First-principles data

1. Mg substituting for Si at the (011) twin boundary in MnP-type NiSi, one solute atom per 0.66 nm²: DFT (PBEsol) (remark: not checked against measurements) lowest segregation energy, referenced to a substitutional site in bulk NiSi (negative values favour segregation) 0.10 eV